[GGA-PBEsol] ordered Sc0.75Al0.25N (C2/m, #12), neutral nitrogen monovacancy (next to 1 Al and 5 Sc), 32-atom cell, from the pure elements: ΔEf = 3.55 eV
[GGA-PBE] BaPd2As2 (P4/mmm), neutral H interstitial, 30-atom cell, from the pure elements: ΔEf = 0.07 eV
[GGA-PBE] Sr4Hf4Pb4BiAs (P1, #1): formation energy from the elements = -0.32 eV per atom
[GGA-PBE] FeS (P4/nmm, #129), isolated sheet, 1 layer (remark: doubtful: it includes the strain energy of another functional's geometry): formation energy from the elements = -0.49 eV per atom
[PET-OMat-S+D3(BJ) (machine-learned potential)] ordered MoS1.25Se0.75 (P3m1, #156), indium incorporated on the molybdenum sublattice (site 3 of 4), 1 in 12: substitution energy E_sub = 4.25 eV
[GGA-PBE] rutile-type SiO2 (100), 19.0 Å film: surface energy per unit area = 0.98 J/m² [experiment: SiO2 (amorphous): mean surface energy 0.259 J/m² (296 K, surface in air, HF solution calorimetry)]
[MACE-MPA-0+D3(BJ) (machine-learned potential)] ordered Si0.5Ge0.5O2 (I4_1md, #109): formation energy from the elements = -2.38 eV per atom
[LDA] Ag2CuNiAu4Sn4 (C2/m, #12) (remark: doubtful: it includes the strain energy of another functional's geometry): formation energy from the elements = -0.05 eV per atom
[LDA] AlSb (P3m1, #156), tin incorporated on the aluminum sublattice, 1 in 18: calculated maximum bandgap in the neighbourhood of the Fermi energy = 0.362 eV, calculated energy gap between occupied and unoccupied states = 0.000 eV [experiment: undoped AlSb (zincblende, F-43m): band gap 1.62 eV]
[LDA] Fe2Pt8Co5Ni (I-42m, #121): net magnetization = 1.08 Bohr magnetons per atom
[PET-MAD-S 1.6 (machine-learned potential)] ordered AlP0.5As0.5 (P-4m2, #115): cell volume per atom = 21.7 A^3/atom
[rigid-ion Morse (force field)] ordered Mg0.25Zn0.75O (11-20) (R3m, #160), 6.5 Å film: surface energy per unit area = 1.28 J/m²
[PBE+D3] Cd2HgS3 (P3m1, #156), neutral sulfur monovacancy (site 6 of 6), 36-atom cell, from the pure elements (remark: doubtful: it includes the strain energy of another functional's geometry): ΔEf = 2.54 eV
[GGA-PBE] ordered W0.75Mo0.25O3 (P4, #75), neutral hydrogen interstitial, 32-atom cell, from the pure elements (remark: doubtful: it includes the strain energy of another functional's geometry): ΔEf = 2.26 eV
[GGA-PBEsol] marcasite-type FeP2 (Pnnm), (010) surface, 14.0 Å film (remark: doubtful): surface energy per unit area = 2.07 J/m²
[LDA (VWN)] theta-TaN (11-20) (P-6m2, #187), 8.8 Å film (remark: doubtful: it includes the strain energy of another functional's geometry): surface energy per unit area = 3.62 J/m²